DFT results

Calculations on CaNi2Se4 (Fd-3m) with PBEsol yield a magnetization M of 0.15 μ_B/atom. Calculations on Nb3VO8 (Cmmm) with revTPSS yield a magnetization M of 0.28 μ_B/atom. With r2SCAN+rVV10, we obtain for MnFeCo3Pd3 (Pmmm) ([100], [001] shear strain component = +4.5%) a magnetization M of 1.63 μ_B/atom. Calculations on manganese silicon nitride (Pna21) with LDA yield a magnetization M of 0.00 μ_B/atom. In experiments on unstrained MnNiO3 (ilmenite, R-3), the saturation moment per atom is 0.14 μB (approximate, per formula unit). Calculations on ilmenite-type MnNiO3 (uniaxial strain ε = +3% along [1-100]) with PBE (remark: not the ground state) yield a magnetization M of 1.00 μ_B/atom. Calculations on PbRuO3 (Pm-3m) (at 7.5 GPa) with PBEsol yield a magnetization M of 0.20 μ_B/atom. Calculations on a 2D slab of VSnS4 (biaxially strained in plane by -2%) with HSE06 (remark: doubtful: the run may have ended in a false, metastable or unconverged electronic or spin state) yield a magnetization M of 0.18 μ_B/atom. With r²SCAN, we obtain for ordered Na1.5Li0.5VO3 (C2/c) a magnetization M of 0.17 μ_B/atom. Calculations on V2NiO3F3 (Pc) with PBE+U yield a magnetization M of 0.56 μ_B/atom. With PBE, we obtain for MgNi3B2 (P6422) a magnetization M of 0.00 μ_B/atom. Calculations on VPtTe4 (P2/m) (uniaxial strain ε = -0.75% along [001]) with PBE+D3(BJ) yield a magnetization M of 0.27 μ_B/atom. Calculations on ordered Hf0.5Ti0.5VO4 (C222) with r²SCAN yield a magnetization M of 0.17 μ_B/atom.